Computed values

Q: What does DFT (LDA) give for (In, Nb)-codoped t-HfO2 (P42/nmc) with dopants on 12.5% and 12.5% of cation sites, respectively (fully relaxed, single Hf24In4Nb4O64 SQS) (remark: not checked against measurements; the tetragonal cell is distorted, and is tetragonal only on average)?
A: The mean optical permittivity is 5.36.

Q: What does DFT-PBEsol give for Ca-doped tetragonal (P42/nmc) ZrO2 with Ca on 3.12% of cation sites and compensating vacancies on 1.56% of O sites (coherent with the (001) plane of the polar phase at 0% biaxial strain, in its own most stable orientation, one SQS supercell (Zr31CaO63)) (remark: not checked against measurements)?
A: The mean optical permittivity is 5.47.